Simulation summary

Crystal, Space group, System, Functional, Distance between Bi and its nearest neighbor Ga in the +1 charge state [angstrom], Displacement of Bi from the lattice site in charge state +1 [angstrom]
zinc blende gallium phosphide, F-43m, Bi(P) center, HSE06, 2.58, 0.04